According to LDA, SSe7Sn3V (space group #156) has a magnetization M of 0.10 Bohr magnetons per atom.

According to r²SCAN, Fe9Hf2Sc (space group #166) (biaxially strained by +4.5% in the (0001) plane, cell otherwise fixed) has a magnetization M of 1.54 Bohr magnetons per atom.

According to HSE12s, NpSb (space group Fm-3m) has a magnetization M of 1.90 Bohr magnetons per atom.

At the PBEsol level, Co2Fe2Ni3 (space group #65) shows a magnetization M of 1.48 Bohr magnetons per atom.

At the rev-vdW-DF2 level, Mo3S2Se6V (space group #156) (at the lattice parameters of Hf3VS2Se6) shows a magnetization M of 0.09 Bohr magnetons per atom.

At the r²SCAN level, AuCu4U (space group #216) shows a magnetization M of 0.38 Bohr magnetons per atom.

At the PBEsol level, NRu2Zr (space group #129) shows a magnetization M of 0.08 Bohr magnetons per atom.

According to r²SCAN, GePt3SiTi (space group #187) has a magnetization M of 0.11 Bohr magnetons per atom.

According to vdW-DF, Cu4Ni3Rh (space group #139) has a magnetization M of 0.16 Bohr magnetons per atom.

At the r²SCAN level, O12Rh2Y5 (space group #12) (under 4 GPa pressure) shows a magnetization M of 0.16 Bohr magnetons per atom.

According to r²SCAN, FeRu7 (space group #225) has a magnetization M of 0.25 Bohr magnetons per atom.

According to BEEF-vdW, PtS6TiV (space group #8) ((010) biaxial strain, ε = -3%) has a magnetization M of 0.11 Bohr magnetons per atom.

At the r²SCAN level, ScTi2NbO7 (space group Cmcm) (on the lattice of Lu2ScNbO7) shows a magnetization M of 0.18 Bohr magnetons per atom.

According to PBEsol+U, PdFeCl4 (space group I-4) (spins parallel) has a magnetization M of 0.67 Bohr magnetons per atom.

According to PBEsol, SrCuF4 (space group I4/mcm) has a magnetization M of 0.17 Bohr magnetons per atom.

At the OFR2 level, AlMn (space group #123) (uniaxial strain ε = -1.5% along [110]) shows a magnetization M of 1.20 Bohr magnetons per atom.